According to DFT-r2SCAN, Mo incorporated on the Ti sublattice (site 2 of 2) in D024 TiPd3 (1/12 substitution) has a density of states within about 0.4 eV of the Fermi energy of 0.582 states/eV per atom.

At the DFT-HSE06 level, Sn3SiSeO7 (C2) shows an average electron effective mass of 0.27 m₀.

According to DFT-PBEsol, the (101) face of Ta5W4Cu (P4/mmm) (film 12.6 angstroms in thickness) has a calculated band gap of 0.00 eV.

At the vdW-DF3-opt1 level, the (110) face of Pt3Au (P4/mmm) (film 5.9 angstroms in thickness) (remark: doubtful: it includes the strain energy of another functional's geometry) shows a surface energy per unit area of 2.05 J/m².

At the DFT-PBEsol level, CsCo2P2 (I4/mmm) shows an incompressibility of 62 GPa.

At the evGW0@r2SCAN level, Cs incorporated on the Rb sublattice in RbKS (Pnma) (1/8 substitution) shows a calculated widest band gap in the vicinity of the Fermi level of 4.120 eV and a calculated energy gap between occupied and unoccupied states of 4.120 eV.

According to HSE12, the (010) face of CsRbPdSe2 (Imm2) (film 19.0 angstroms in thickness) has an ionization potential of 4.65 eV.

According to DFT-PBEsol, the (010) face of VRuO3 (P-1) (film 12.7 angstroms in thickness) (remark: doubtful) has an E_vac − E_F of 4.43 eV.